Relaxed structures from a DFT study of NH3 adsorbed on Ru(0001) precovered with 5.9 C2H5 per nm²

They can include metastable forms and reference structures, such as a clean host or a free molecule. Learned potentials proposed many of the starting structures, and made any amorphous part.

A slab (C12H33NRu64), relaxed in rev-vdW-DF2 with the first 32 atoms held:
110
Lattice="10.8425 0 0 -5.4212 9.3898 0 0 0 25" pbc="T T F"
Ru 0 1.565 6
Ru 2.711 1.565 6
Ru 5.421 1.565 6
Ru 8.132 1.565 6
Ru -1.355 3.912 6
Ru 1.355 3.912 6
Ru 4.066 3.912 6
Ru 6.777 3.912 6
Ru -2.711 6.26 6
Ru 0 6.26 6
Ru 2.711 6.26 6
Ru 5.421 6.26 6
Ru -4.066 8.607 6
Ru -1.355 8.607 6
Ru 1.355 8.607 6
Ru 4.066 8.607 6
Ru 1.355 0.783 8.138
Ru 4.066 0.783 8.138
Ru 6.777 0.783 8.138
Ru 9.487 0.783 8.138
Ru 0 3.13 8.138
Ru 2.711 3.13 8.138
Ru 5.421 3.13 8.138
Ru 8.132 3.13 8.138
Ru -1.355 5.477 8.138
Ru 1.355 5.477 8.138
Ru 4.066 5.477 8.138
Ru 6.777 5.477 8.138
Ru -2.711 7.825 8.138
Ru 0 7.825 8.138
Ru 2.711 7.825 8.138
Ru 5.421 7.825 8.138
Ru 6.771 3.894 10.245
Ru 0.006 6.239 10.247
Ru -4.079 8.607 10.247
Ru 0.016 1.563 10.28
Ru 2.727 1.554 10.3
Ru 5.416 1.564 10.259
Ru 8.131 1.562 10.272
Ru -1.34 3.906 10.268
Ru 1.351 3.923 10.276
Ru 4.09 3.893 10.252
Ru -2.695 6.244 10.269
Ru 2.709 6.263 10.269
Ru 5.432 6.265 10.258
Ru -1.345 8.623 10.281
Ru 1.352 8.611 10.281
Ru 4.075 8.596 10.252
Ru 1.355 0.759 12.331
Ru 9.503 0.783 12.285
Ru 2.744 3.139 12.309
Ru 8.133 3.13 12.329
Ru 4.081 5.493 12.3
Ru 6.786 5.452 12.309
Ru -2.742 7.831 12.299
Ru -0.004 7.775 12.312
Ru 5.461 7.839 12.342
Ru 2.713 7.866 12.339
Ru 6.826 0.723 12.373
Ru 4.084 0.791 12.434
Ru 0.006 3.124 12.368
Ru 5.491 3.141 12.38
Ru -1.3 5.518 12.352
Ru 1.463 5.455 12.376
C 6.681 3.864 14.043
C 2.712 4.902 14.098
H 6.9 5.018 14.128
H 3.838 5.257 14.109
C -4.318 8.385 14.109
H 7.771 3.441 14.167
H 2.852 3.769 14.218
H -3.216 8.077 14.206
H 2.521 8.097 14.238
H 1.164 0.126 14.272
C -0.744 6.279 14.304
H -0.428 7.375 14.293
C 2.063 9.166 14.25
C 4.105 0.664 14.634
N -0.028 3.078 14.563
H 0.202 5.783 14.562
H 9.425 0.658 14.718
H 1.111 8.965 14.767
H 5.151 0.906 14.862
H -0.748 2.431 14.898
H 0.875 2.777 14.945
H -0.249 4.011 14.918
H -1.438 8.983 14.862
C 8.414 0.569 15.172
H 2.147 1.281 15.434
H 8.025 1.582 15.351
C 6.075 3.596 15.431
H -2.65 6.646 15.361
H 5.935 6.717 15.383
C 5.863 7.815 15.378
H 4.796 8.063 15.417
H 3.406 2.533 15.546
H 5.1 4.095 15.521
C 2.334 5.382 15.516
C -1.693 6.131 15.5
H 2.174 6.47 15.537
C 3.223 1.452 15.601
H 5.916 2.522 15.595
H -1.939 5.07 15.677
H 1.416 4.907 15.892
H 8.551 0.079 16.155
H 6.722 3.977 16.243
H 3.13 5.144 16.245
H -4.499 8.197 16.299
H -1.235 6.521 16.43
H 3.426 1.148 16.647

A slab (C12H33NRu64), relaxed in rev-vdW-DF2 with the first 32 atoms held:
110
Lattice="10.8425 0 0 -5.4212 9.3898 0 0 0 25" pbc="T T F"
Ru 0 1.565 6
Ru 2.711 1.565 6
Ru 5.421 1.565 6
Ru 8.132 1.565 6
Ru -1.355 3.912 6
Ru 1.355 3.912 6
Ru 4.066 3.912 6
Ru 6.777 3.912 6
Ru -2.711 6.26 6
Ru 0 6.26 6
Ru 2.711 6.26 6
Ru 5.421 6.26 6
Ru -4.066 8.607 6
Ru -1.355 8.607 6
Ru 1.355 8.607 6
Ru 4.066 8.607 6
Ru 1.355 0.783 8.138
Ru 4.066 0.783 8.138
Ru 6.777 0.783 8.138
Ru 9.487 0.783 8.138
Ru 0 3.13 8.138
Ru 2.711 3.13 8.138
Ru 5.421 3.13 8.138
Ru 8.132 3.13 8.138
Ru -1.355 5.477 8.138
Ru 1.355 5.477 8.138
Ru 4.066 5.477 8.138
Ru 6.777 5.477 8.138
Ru -2.711 7.825 8.138
Ru 0 7.825 8.138
Ru 2.711 7.825 8.138
Ru 5.421 7.825 8.138
Ru 2.734 1.548 10.249
Ru -0.002 6.273 10.244
Ru -1.342 8.611 10.233
Ru -0.007 1.561 10.267
Ru 5.414 1.556 10.279
Ru 8.158 1.574 10.275
Ru -1.359 3.897 10.276
Ru 1.359 3.907 10.275
Ru 4.069 3.916 10.29
Ru 6.792 3.898 10.284
Ru 2.724 6.238 10.281
Ru 5.399 6.244 10.258
Ru -2.698 6.265 10.266
Ru -4.054 8.614 10.268
Ru 1.339 8.596 10.254
Ru 4.067 8.616 10.264
Ru 6.755 0.741 12.301
Ru 1.361 0.783 12.323
Ru 2.718 3.1 12.315
Ru 5.446 3.15 12.339
Ru -1.359 5.481 12.323
Ru 1.329 5.492 12.309
Ru 6.779 5.505 12.286
Ru 2.72 7.821 12.292
Ru 5.438 7.833 12.298
Ru 9.4 0.728 12.38
Ru 4.017 0.78 12.378
Ru -0.037 3.104 12.358
Ru 8.058 3.118 12.412
Ru 4.037 5.46 12.422
Ru -2.774 7.798 12.356
Ru -0.034 7.774 12.363
C 2.922 1.514 14.076
H 0.881 5.651 14.136
H 6.719 6.067 14.149
C 0.04 6.458 14.072
C -3.954 7.202 14.054
H 5.792 7.6 14.131
C 2.914 9.315 14.107
H 1.887 1.024 14.244
H 2.669 2.648 14.159
H 5.877 3.333 14.247
H -0.915 5.819 14.225
H 2.781 8.162 14.163
H 7.26 0.256 14.27
C 6.996 3.054 14.326
N -0.009 3.104 14.563
C 4.093 5.584 14.624
H 6.937 2.022 14.699
H 4.072 6.668 14.825
H -0.057 2.137 14.895
H 0.833 3.547 14.942
H -0.835 3.603 14.905
H 5.115 5.256 14.866
H 7.925 4.886 15.174
C 9.059 0.23 15.43
C 3.701 1.268 15.381
H 4.626 1.863 15.386
C 0.232 7.187 15.415
H 4.696 9.32 15.385
H 3.988 0.215 15.469
C 7.523 3.915 15.491
H 2.104 5.175 15.479
C -3.443 7.571 15.454
H 1.251 7.594 15.479
H -0.463 8.027 15.514
H 3.242 3.812 15.597
C 3.161 4.907 15.625
H -2.427 7.192 15.621
H -3.425 8.661 15.584
H 9.006 1.306 15.65
H 8.333 3.377 16.013
H -4.096 7.147 16.24
H 3.113 1.538 16.279
H 6.748 4.106 16.257
H 0.086 6.515 16.281
H 3.174 9.095 16.287
H 3.417 5.213 16.659

A slab (C12H33NRu64), relaxed in rev-vdW-DF2 with the first 32 atoms held:
110
Lattice="10.8425 0 0 -5.4212 9.3898 0 0 0 25" pbc="T T F"
Ru 0 1.565 6
Ru 2.711 1.565 6
Ru 5.421 1.565 6
Ru 8.132 1.565 6
Ru -1.355 3.912 6
Ru 1.355 3.912 6
Ru 4.066 3.912 6
Ru 6.777 3.912 6
Ru -2.711 6.26 6
Ru 0 6.26 6
Ru 2.711 6.26 6
Ru 5.421 6.26 6
Ru -4.066 8.607 6
Ru -1.355 8.607 6
Ru 1.355 8.607 6
Ru 4.066 8.607 6
Ru 1.355 0.783 8.138
Ru 4.066 0.783 8.138
Ru 6.777 0.783 8.138
Ru 9.487 0.783 8.138
Ru 0 3.13 8.138
Ru 2.711 3.13 8.138
Ru 5.421 3.13 8.138
Ru 8.132 3.13 8.138
Ru -1.355 5.477 8.138
Ru 1.355 5.477 8.138
Ru 4.066 5.477 8.138
Ru 6.777 5.477 8.138
Ru -2.711 7.825 8.138
Ru 0 7.825 8.138
Ru 2.711 7.825 8.138
Ru 5.421 7.825 8.138
Ru 6.771 3.894 10.245
Ru 0.006 6.239 10.247
Ru -4.079 8.607 10.247
Ru 0.016 1.563 10.28
Ru 2.727 1.554 10.3
Ru 5.416 1.564 10.26
Ru 8.131 1.562 10.271
Ru -1.34 3.906 10.268
Ru 1.351 3.923 10.276
Ru 4.09 3.893 10.252
Ru -2.695 6.244 10.269
Ru 2.709 6.263 10.269
Ru 5.432 6.265 10.258
Ru -1.345 8.622 10.28
Ru 1.352 8.611 10.281
Ru 4.075 8.595 10.253
Ru 1.355 0.759 12.331
Ru 9.502 0.782 12.285
Ru 2.744 3.139 12.31
Ru 8.133 3.13 12.328
Ru 4.081 5.492 12.3
Ru 6.786 5.452 12.31
Ru -2.741 7.832 12.299
Ru -0.004 7.775 12.312
Ru 5.461 7.839 12.342
Ru 2.713 7.866 12.339
Ru 6.826 0.723 12.374
Ru 4.083 0.792 12.433
Ru 0.005 3.124 12.368
Ru 5.491 3.141 12.38
Ru -1.3 5.518 12.352
Ru 1.463 5.454 12.375
C 6.682 3.861 14.043
C 2.712 4.899 14.097
H 6.899 5.015 14.13
H 3.838 5.252 14.109
C -4.317 8.387 14.109
H 7.773 3.439 14.165
H 2.849 3.765 14.216
H -3.214 8.084 14.205
H 2.518 8.097 14.239
H 1.161 0.128 14.27
C -0.74 6.281 14.302
H -0.42 7.377 14.29
C 2.065 9.168 14.251
C 4.105 0.664 14.633
N -0.029 3.074 14.563
H 0.204 5.783 14.56
H 9.43 0.654 14.716
H 1.112 8.972 14.768
H 5.15 0.911 14.861
H -0.752 2.43 14.894
H 0.873 2.767 14.944
H -0.246 4.007 14.921
H -1.432 8.983 14.861
C 8.419 0.569 15.171
H 2.145 1.276 15.434
H 8.034 1.583 15.351
C 6.079 3.588 15.431
H -2.64 6.663 15.363
H 5.951 6.719 15.386
C 5.867 7.816 15.378
H 4.797 8.053 15.414
H 5.105 4.088 15.526
C 2.332 5.378 15.515
C -1.688 6.139 15.5
H 2.178 6.467 15.537
C 3.22 1.447 15.602
H 3.402 2.529 15.55
H 5.92 2.514 15.591
H -1.943 5.079 15.674
H 1.411 4.908 15.889
H 8.557 0.078 16.154
H 6.728 3.966 16.244
H 3.126 5.136 16.245
H -4.501 8.205 16.3
H -1.225 6.522 16.429
H 3.423 1.14 16.647

A slab (C12H33NRu64), relaxed in rev-vdW-DF2 with the first 32 atoms held:
110
Lattice="10.8425 0 0 -5.4212 9.3898 0 0 0 25" pbc="T T F"
Ru 0 1.565 6
Ru 2.711 1.565 6
Ru 5.421 1.565 6
Ru 8.132 1.565 6
Ru -1.355 3.912 6
Ru 1.355 3.912 6
Ru 4.066 3.912 6
Ru 6.777 3.912 6
Ru -2.711 6.26 6
Ru 0 6.26 6
Ru 2.711 6.26 6
Ru 5.421 6.26 6
Ru -4.066 8.607 6
Ru -1.355 8.607 6
Ru 1.355 8.607 6
Ru 4.066 8.607 6
Ru 1.355 0.783 8.138
Ru 4.066 0.783 8.138
Ru 6.777 0.783 8.138
Ru 9.487 0.783 8.138
Ru 0 3.13 8.138
Ru 2.711 3.13 8.138
Ru 5.421 3.13 8.138
Ru 8.132 3.13 8.138
Ru -1.355 5.477 8.138
Ru 1.355 5.477 8.138
Ru 4.066 5.477 8.138
Ru 6.777 5.477 8.138
Ru -2.711 7.825 8.138
Ru 0 7.825 8.138
Ru 2.711 7.825 8.138
Ru 5.421 7.825 8.138
Ru 1.381 3.904 10.249
Ru 4.071 3.903 10.239
Ru 6.761 3.906 10.25
Ru -0.011 1.565 10.278
Ru 2.716 1.588 10.254
Ru 5.425 1.578 10.279
Ru 8.146 1.554 10.291
Ru -1.348 3.911 10.275
Ru 2.717 6.247 10.271
Ru 5.43 6.248 10.27
Ru -2.704 6.264 10.266
Ru -0.004 6.269 10.274
Ru -4.048 8.601 10.263
Ru -1.347 8.58 10.27
Ru 1.345 8.601 10.28
Ru 4.076 8.631 10.255
Ru 1.35 0.772 12.299
Ru 4.04 0.818 12.298
Ru 6.774 0.755 12.328
Ru 0.028 3.136 12.317
Ru 8.102 3.141 12.306
Ru 1.361 5.471 12.323
Ru 6.774 5.482 12.328
Ru 2.733 7.815 12.292
Ru 5.42 7.815 12.3
Ru 9.484 0.813 12.412
Ru 2.688 3.188 12.369
Ru 5.447 3.177 12.379
Ru -1.355 5.518 12.356
Ru 4.08 5.559 12.367
Ru -2.702 7.921 12.372
Ru 0.028 7.891 12.403
H 7.76 3.47 14.148
C 1.515 3.783 14.083
C 6.635 3.754 14.089
C 4.154 6.929 14.057
H 5.047 7.69 14.118
C -2.842 9.244 14.087
H 1.626 0.512 14.17
H 3.39 0.644 14.237
H 0.434 3.361 14.194
H 1.356 4.92 14.232
H 3.262 7.649 14.165
H 6.635 0.276 14.253
H 6.677 4.897 14.255
C 0.469 8.796 14.339
C 9.237 0.964 14.592
N -1.358 5.475 14.562
H -0.413 9.321 14.726
H 8.455 0.226 14.824
H 8.778 1.947 14.788
H -1.25 4.522 14.922
H -2.236 5.868 14.913
H -0.586 6.052 14.907
H 1.603 7.058 15.132
H 6.225 2.072 15.404
H 2.314 2.239 15.411
C 6.109 3.164 15.411
C 2.197 3.33 15.386
H -3.65 7.672 15.381
C -2.868 8.446 15.402
H 0.31 1.527 15.499
H 5.043 3.379 15.548
H 3.2 3.762 15.452
C 4.245 6.314 15.462
C 1.004 7.91 15.481
H 5.425 9.173 15.504
C 10.366 0.767 15.597
H 5.124 5.662 15.551
H -1.898 7.957 15.564
H 3.354 5.716 15.687
H 0.16 7.503 16.065
H 4.321 7.097 16.238
H 1.619 8.476 16.205
H 1.628 3.633 16.286
H 6.656 3.559 16.288
H -3.056 9.095 16.278
H 9.979 0.835 16.633

A slab (C12H33NRu64), relaxed in rev-vdW-DF2 with the first 32 atoms held:
110
Lattice="10.8425 0 0 -5.4212 9.3898 0 0 0 25" pbc="T T F"
Ru 0 1.565 6
Ru 2.711 1.565 6
Ru 5.421 1.565 6
Ru 8.132 1.565 6
Ru -1.355 3.912 6
Ru 1.355 3.912 6
Ru 4.066 3.912 6
Ru 6.777 3.912 6
Ru -2.711 6.26 6
Ru 0 6.26 6
Ru 2.711 6.26 6
Ru 5.421 6.26 6
Ru -4.066 8.607 6
Ru -1.355 8.607 6
Ru 1.355 8.607 6
Ru 4.066 8.607 6
Ru 1.355 0.783 8.138
Ru 4.066 0.783 8.138
Ru 6.777 0.783 8.138
Ru 9.487 0.783 8.138
Ru 0 3.13 8.138
Ru 2.711 3.13 8.138
Ru 5.421 3.13 8.138
Ru 8.132 3.13 8.138
Ru -1.355 5.477 8.138
Ru 1.355 5.477 8.138
Ru 4.066 5.477 8.138
Ru 6.777 5.477 8.138
Ru -2.711 7.825 8.138
Ru 0 7.825 8.138
Ru 2.711 7.825 8.138
Ru 5.421 7.825 8.138
Ru 5.427 1.573 10.227
Ru 6.771 3.899 10.246
Ru -0.001 6.237 10.249
Ru 0.009 1.555 10.284
Ru 2.731 1.561 10.275
Ru 8.133 1.554 10.271
Ru -1.342 3.905 10.27
Ru 1.347 3.915 10.272
Ru 4.087 3.89 10.251
Ru -2.705 6.245 10.281
Ru 2.705 6.264 10.268
Ru 5.437 6.277 10.281
Ru -4.081 8.605 10.263
Ru -1.338 8.619 10.26
Ru 1.347 8.613 10.284
Ru 4.088 8.596 10.277
Ru 1.378 0.785 12.335
Ru 9.502 0.771 12.304
Ru 2.735 3.139 12.318
Ru 8.125 3.119 12.329
Ru 6.777 5.444 12.32
Ru 4.073 5.471 12.283
Ru -2.714 7.838 12.29
Ru -0.016 7.771 12.315
Ru 2.679 7.866 12.332
Ru 4.031 0.749 12.357
Ru 6.796 0.731 12.369
Ru -0.006 3.117 12.371
Ru 5.478 3.122 12.361
Ru 1.45 5.439 12.371
Ru -1.306 5.516 12.362
Ru 5.411 7.814 12.436
C 2.888 0.152 14.069
C 6.649 3.791 14.054
C 2.689 4.818 14.094
H 3.808 5.149 14.107
H 1.795 0.547 14.178
H 7.738 3.378 14.181
H 2.827 3.671 14.219
H 6.842 4.927 14.181
H -2.712 8.419 14.21
C -0.815 6.306 14.327
H -0.513 7.408 14.306
H 2.223 8.119 14.253
C 1.894 9.222 14.274
N -0.075 3.045 14.569
C 5.186 7.496 14.61
H 9.306 0.605 14.68
H 0.116 5.825 14.652
H 4.093 7.486 14.745
H 5.507 6.457 14.792
H 0.919 9.122 14.781
H -0.784 2.373 14.876
H -0.327 3.968 14.933
H 0.828 2.76 14.96
C 8.313 0.55 15.177
H -2.828 6.589 15.184
C 3.534 0.619 15.383
H 7.982 1.572 15.407
H 3.63 1.713 15.392
C 5.99 3.411 15.391
H 0.265 0.053 15.543
H 4.545 0.2 15.497
H 5.865 2.323 15.464
H 4.994 3.867 15.472
C 2.293 5.287 15.51
C -1.85 6.168 15.452
H 2.157 6.378 15.539
H -2.029 5.104 15.685
C 5.798 8.361 15.713
H 1.358 4.831 15.864
H -3.974 8.164 15.85
H 8.479 0.018 16.133
H 3.072 5.029 16.25
H 2.942 0.311 16.265
H 6.586 3.756 16.258
H -1.51 6.654 16.387
H 5.313 8.139 16.684
